First-principles data

[revM06] Pb4SeS2Te in Cmmm (remark: doubtful: the cell and its end members may not have kept one structure): Pb4Se3Te–Pb4S3Te mixing energy (Cmmm endmembers as reference) = 18.24 meV atom⁻¹